Calculated properties

r2SCAN+rVV10 run on polar orthorhombic (Pca21) HfO2 with Y on 6.25% of the cation sites, Ti on 3.12% of the cation sites and compensating vacancies on 1.56% of the O sites, stress-free, one quasi-random Hf29Y2TiO63 cell finished: mean Born effective charge of Y = 4.01 e, mean Born effective charge of Hf = 5.19 e, mean Born effective charge of Ti = 4.82 e, mean Born effective charge of O = -2.59 e
scalar-relativistic r2SCAN run on isolated neutral Al–Co diatomic system, for the lowest-energy unrestricted determinant found finished: net number of unpaired spins (0.45 Å apart) = 0.00, net number of unpaired spins (0.5 Å apart) = 0.00, net number of unpaired spins (0.6 Å apart) = 2, net number of unpaired spins (0.7 Å apart) = 2, net number of unpaired spins (0.8 Å apart) = 2, net number of unpaired spins (0.9 Å apart) = 2
RPBE//r2SCAN+rVV10 run on Ni(111) with a single adatom, reaction Ni(hfac)* + Hhfac(g) → Ni(hfac)2* + 0.5 H2(g) at the added Ni atom (originally bonded to 3 Ni), lateral cell area of 1.30 nm² (remark: not checked against measurements; crowded by its periodic images) finished: reaction energy of the ligand's uptake = 0.86 eV
r2SCAN+rVV10 run on single Ru_ad on Ru-substituted Co(0001) (top-layer Ru atomic fraction 0.25) (remark: not checked against measurements; the added element's arrangement is assumed) finished: hopping diffusion barrier in the easiest direction = 0.538 eV
HSE06-D3(BJ)//r2SCAN+rVV10 run on NH2/H-terminated Si(100)-(2×1) (one of each per dimer, all NH2 on one side of the row), etch step (*Si)2(*SiH)Si(NH2) + HF(g) → (*Si)2SiF(NH2) + *SiH2 (HF breaking the Si-Si dimer bond), periodic slab with a lateral area of 1.18 nm² (remark: r2SCAN+rVV10 missed its lab check on barriers; a higher saddle may lie on the way) finished: activation barrier (from the adsorbed state) = 1.92 eV, transition-state energy (relative to the separated reactants) = 1.18 eV, reverse barrier = 2.56 eV
HSE06 + Boltzmann transport with a constant relaxation time run on Cu1 Se2 (No. 205), r2SCAN lattice parameters and atomic positions (remark: the same calculation in r2SCAN missed its lab check on Hall coefficients for a constant mean free path) finished: ordinary weak-field Hall coefficient at 295 K (negative if electron-like) = 3.40 ×10⁻¹⁰ m³/C
PBE0-D3(BJ)/SMD//B3LYP-D4 with no outer waters run on the aqueous conversion of [WO2(HPO4)(H2PO4)(OH)(H2O)]²⁻ (distorted octahedral, singlet, ligand bound by 2 phosphoryl O, protonated at phosphoryl O ×3) to [WO2(H2PO4)(PO4)(H2O)]²⁻ (octahedral, singlet, ligand bound by 3 phosphoryl O, protonated at phosphoryl O ×2), balanced by liquid water; ligand, in any protonation state: phosphate (remark: not checked against measurements) finished: standard Gibbs energy change at 25 °C = 14.4 kJ/mol
a mean-field microkinetic model on rev-vdW-DF2 (worse than guessing on published processes) run on thermal ALD of RhSi on silicon-terminated RhSi(011) (MnP structure type, b < a < c) with Rh(CH2CHCH2)(CO)2 as the precursor followed by SiH3N(CH3)2 as the co-reactant, doses: 10 Pa for 2 s then 100 Pa for 10 s, with 5 s purges (remark: this model missed its lab check; growth from the precursor alone may be false; the model has no sink for the precursor's carbon, so any that stays limits growth; self-limited growth) finished: net Rh growth per cycle (300 °C) = 10 atoms/nm², net Si growth per cycle (300 °C) = 14 atoms/nm²
r2SCAN on HSE06 geometries run on alpha-Al2O3, Fe interstitial, charge -1, spin 1/2, about C1 symmetry, nucleus: Fe with 3 O at 1.86 to 2.08 Å and 3 Al at 2.14 to 2.26 Å, part of the defect and with the most spin (remark: this charge is never the stable one) finished: net spin on the atom (in its Voronoi cell) = 1.135 electrons
r2SCAN+rVV10 on rescaled rev-vdW-DF2 geometries run on boron replacing one host atom in the outermost plane of the tantalum (110) surface, off-site relaxation of B (remark: the same calculation in rev-vdW-DF2 missed its lab check on pure metals) finished: substitution energy (B taken from gaseous BH3 minus 3/2 H2, Ta returned to solid Ta) = -0.48 eV, segregation energy (from the like site 4.6 Å deep, negative if this site is favored) = -1.25 eV
DFT (LDA) run on wurtzite Al0.75Sc0.25N with Ca on 8.33% of the cation sites and Hf on 8.33% of the cation sites, stress-free, one quasi-random Al28Sc12Hf4Ca4N48 cell, single domain (remark: not checked against measurements) finished: elastic constant C11 = 276 GPa, elastic constant C12 = 156 GPa, elastic constant C13 = 138 GPa, elastic constant C33 = 168 GPa, elastic constant C44 = 95 GPa
ωB97M(2)//PBE0-D3(BJ) run on the gas-phase reaction ZrI4 → ZrI3 + I (remark: not checked against measurements) finished: bond dissociation enthalpy at 298 K = 331.2 kJ/mol
a collision-limit estimate on PBE0-D3(BJ) run on gas-phase reaction Zn(dmamp)2 → Zn(dmamp) + dmamp, dmamp: 1-dimethylamino-2-methyl-2-propoxo (remark: not checked against measurements) finished: log10 of an upper bound on the high-pressure rate constant in s⁻¹ (200 °C) = -20.9, log10 of an upper bound on the high-pressure rate constant in s⁻¹ (300 °C) = -13.4, log10 of an upper bound on the high-pressure rate constant in s⁻¹ (400 °C) = -8.1
DFT-r2SCAN run on amorphous In-Ga-Zn-O (In:Ga:Zn = 1:1:4), O atom (bonded to 1 In, 1 Ga and 1 Zn; to 2 In, 1 Ga and 1 Zn without the defect; 2.28 Å from the defect) at an O vacancy (charge +2; the missing O was bonded to 1 In, 1 Ga and 2 Zn; nearest metals Zn at 1.7 Å, Zn at 2.1 Å, Ga at 2.3 Å, In at 2.7 Å and Zn at 3.1 Å) (remark: such values missed their lab check; a learned potential made the glass; the sign means little, as η is near 1) finished: quadrupole coupling C_Q of ¹⁷O = 3.64 MHz, field-gradient asymmetry η = 0.93
DFT-r2SCAN run on an extra Ru atom in hydrogenated amorphous carbon (a-C:H) with 36% H, charge +2, mean over cells' lowest sites (remark: the glass is a bond-switching model) finished: Bader charge of Ru = 0.74 e, net spin moment = 0 μB
DFT-HSE06 run on ordered Ge0.25Si0.75 (No. 115), C interstitial, chemically ordered alloy finished: distance from the C atom to its nearest neighbour, Si (charge +1) = 1.78 Å, distance from the C atom to its nearest neighbour, Si (charge 0) = 1.74 Å, distance from the C atom to its nearest neighbour, Si (charge -1) = 1.77 Å